compound, space group, case, method, result
Mn₂FeCo₃Sb₃, "Imm2, #44", -, r2SCAN, largest atomic moment 3.62 μB; magnetisation 0.80 T; size of the spin polarisation at Fermi level 92 %; lead of parallel spins over the best other order 46 meV per magnetic atom
NaNb2Se3S, P3m1, -, r2SCAN+rVV10, density 5.36 g/cm³; cohesive energy 4.86 eV/atom; states at Fermi level 0.46 per eV per atom
chalcopyrite BeGeN₂, -, -, r2SCAN, net magnetic moment 0.0 μB per atom
KLi₆AsSe₂, "R-3m, #166", compare: mixture, PBEsol against the same mixture, energy in PBEsol above the mixture of its competing phases 24 meV per atom